{"compound": "(100) HfF4 surface", "system": "reaction Hf* + 4 F* + pyridine(g) → Hf vacancy + HfF4(py)(g) (py = pyridine) at a top Hf atom (originally bonded to 6 F), 1.52 nm² supercell", "method": "RPBE//r2SCAN+rVV10", "remark": "not checked against measurements", "overall ΔE per removed atom [eV]": 0.11}
{"compound": "β-ZrF4(100) decorated with a single ZrF4 unit", "system": "reaction Zr* + 4 F* + 2 Hacac(g) → ZrF2(acac)2(g) + 2 HF(g) at the added Zr atom (originally bonded to 6 F), 1.54 nm² supercell", "method": "rev-vdW-DF2//r2SCAN+rVV10", "remark": "r2SCAN+rVV10 missed its lab check on which materials etch", "overall ΔE per removed atom [eV]": 1.10}
{"compound": "five-coordinate site of α-AlF3(01-12)", "system": "reaction Al* + 3 F* + 2 HBr(g) → Al vacancy + AlFBr2(g) + 2 HF(g) at a top Al atom (originally bonded to 5 F), 1.92 nm² supercell", "method": "rev-vdW-DF2//r2SCAN+rVV10", "remark": "r2SCAN+rVV10 missed its lab check on which materials etch", "overall ΔE per removed atom [eV]": 5.25}
{"compound": "ZnF2 in its bulk form", "space_group": "P42/mnm", "system": "etch reaction ZnF2(s) + pyridine(g) → ZnF2(py)(g) (py = pyridine)", "method": "rev-vdW-DF2//r2SCAN+rVV10", "remark": "only r2SCAN+rVV10 has a lab check's verdict", "overall ΔE per removed atom [eV]": 1.14}
{"compound": "(10-14) NiCl2 surface", "system": "reaction Ni* + 2 Cl* + H2(g) → Ni vacancy + NiHCl(g) + HCl(g) at a top Ni atom (originally bonded to 5 Cl), 1.44 nm² supercell", "method": "ωB97M-V//r2SCAN+rVV10", "remark": "r2SCAN+rVV10 missed its lab check on which materials etch", "overall ΔE per removed atom [eV]": 4.87}
{"compound": "CoCl2 in its bulk form", "space_group": "R-3m", "system": "etch reaction CoCl2(s) + 2 CH3CN(g) → CoCl2(CH3CN)2(g)", "method": "r2SCAN+rVV10", "overall ΔE per removed atom [eV]": 0.33}
{"compound": "In2O3 in its bulk form", "space_group": "Ia-3", "system": "etch reaction 1/2 In2O3(s) + 3 HCl(g) + 2 PMe3(g) → InCl3(PMe3)2(g) + 1.5 H2O(g)", "method": "RPBE//r2SCAN+rVV10", "remark": "only r2SCAN+rVV10 has a lab check's verdict", "overall ΔE per removed atom [eV]": -2.79}
{"compound": "(01-12) InF3 surface", "system": "reaction In* + 3 F* + SiI4(g) → In vacancy + InF2I(g) + SiFI3(g) at a top In atom (originally bonded to 6 F), 1.17 nm² supercell", "method": "ωB97M-V//r2SCAN+rVV10", "remark": "r2SCAN+rVV10 missed its lab check on which materials etch", "overall ΔE per removed atom [eV]": 3.25}
{"compound": "a-HfO2 with 6.7 F/nm²", "system": "reaction Hf* + 4 F* + 2 CH4(g) → Hf vacancy + HfF2(CH3)2(g) + 2 HF(g) at a top Hf atom (originally bonded to 5 F and 1 O), 1.19 nm² supercell", "method": "r2SCAN+rVV10", "remark": "this method missed its lab check on which materials etch; one patch of a glass that a learned potential made; the surface is metastable, as it has a lower form", "overall ΔE per removed atom [eV]": 9.02}
{"compound": "ZrO2 in its bulk form", "space_group": "P21/c", "system": "etch reaction ZrO2(s) + 4 Hhfac(g) → Zr(hfac)4(g) + 2 H2O(g)", "method": "ωB97M-V//r2SCAN+rVV10", "remark": "only r2SCAN+rVV10 has a lab check's verdict", "overall ΔE per removed atom [eV]": -0.75}
{"compound": "β-phase ZrF4(-111)", "system": "reaction Zr* + 4 F* + SiCl4(g) → Zr vacancy + ZrF3Cl(g) + SiFCl3(g) at a top Zr atom (originally bonded to 6 F), 1.80 nm² supercell", "method": "rev-vdW-DF2//r2SCAN+rVV10", "remark": "r2SCAN+rVV10 missed its lab check on which materials etch", "overall ΔE per removed atom [eV]": 1.77}
{"compound": "(010) YF3 surface", "system": "reaction Y* + 3 F* + 3 Hacac(g) → Y vacancy + Y(acac)3(g) + 3 HF(g) at a top Y atom (originally bonded to 8 F), 1.66 nm² supercell", "method": "rev-vdW-DF2//r2SCAN+rVV10", "remark": "r2SCAN+rVV10 missed its lab check on which materials etch", "overall ΔE per removed atom [eV]": 4.48}